Simulation summary

| Crystal | Symmetry | Case | Functional | Remark | Result |
|---|---|---|---|---|---|
| ZnGeSe2 | P3m1 | - | LDA | - | hole mass (harmonic mean over directions) 0.510 m_e |
| orthorhombic indium aluminum phosphide (InAl2P3) | No. 44 | at 3 GPa | HSE06 | - | theoretical smallest direct gap 2.293 eV |
| monoclinic Li2SiS3 | No. 9 | - | HSE06 | - | theoretical smallest direct gap 4.343 eV; shear modulus (Hill average) 18.72 GPa; Young's modulus (Hill average) 48.11 GPa; Poisson's ratio (Hill average) 0.285; longitudinal speed of sound in a polycrystal 5.627 km/s; transverse speed of sound in a polycrystal 3.087 km/s |
| Al4PAsSb2 | R3m | - | r2SCAN | - | energy of formation -0.4 eV/atom |
| Y2ScCu3O6 | C2/m | - | r2SCAN | - | static permittivity 11 |
| Heusler TiRu2Al | Fm-3m | - | HSEsol+SOC | - | density of states within about 0.2 eV of the Fermi level 0.683 states/eV per atom; mean Fermi velocity 4.014 10⁵ m/s |
| monoclinic TlCaSbBr2F4 | No. 5 | - | r2SCAN | doubtful | mean electron mass 0.70 m_e |
| trigonal CaRbSbCl6 | No. 149 | - | r2SCAN0 | - | theoretical smallest direct gap 5.355 eV |